With HSE06 ΔSCF on r2SCAN geometries, we obtain for the Hᵢ–B_In complex in InP (charge -1, atom: P with 3 In at 2.52 Å, 2.3 Å from the defect) (remark: such values missed their lab check, which had only other elements; one k-point can split like atoms by about 0.3 eV) a core-level P 2p binding-energy shift (relative to the perfect crystal) of -0.86 eV. Calculations on a vacancy of P in zinc-blende GaP (F-43m) (charge +3, atom: P with 4 Ga at 2.29 to 2.41 Å, 3.9 Å from the defect) with r2SCAN ΔSCF (remark: such values missed their lab check, which had only other elements; one k-point can split like atoms by about 0.3 eV) yield a core-level P 2p binding-energy shift (relative to the perfect crystal) of 0.95 eV, an initial-state part of the P 2p shift (relative to the perfect crystal) of 0.96 eV and a final-state (screening) part of the P 2p shift (relative to the perfect crystal) of -0.01 eV.